Within one-shot HSE06 on r2SCAN+rVV10 orbitals and geometries, a free-standing (111) film of 3 cation layers cut from polar orthorhombic (Pca21) Hf0.5Zr0.5O2 (polar axis c, Hf and Zr in alternate planes, with 4 × (O replaced by 2 F) on each face per 45 Å² cell) (remark: not checked against measurements; it may have no barrier to the lower form; only metastable; the k-mesh can miss a band edge) is found to have an electron affinity from the bulk CBM at the negative polar surface of 4.92 eV.